{"compound": "clean Co(0001) single-crystal surface", "system": "ordered monolayer of the amine C8H19N (R-NH2 → RNH2*, R = octyl), areal density 4.76 nm⁻², 1-molecule supercell", "method": "optB88-vdW on rev-vdW-DF2 geometries", "remark": "not checked against measurements; uncertain by about 0.2 μB", "change in slab spin moment due to the molecular overlayer (ferromagnetic state) [μB per molecule]": -0.4}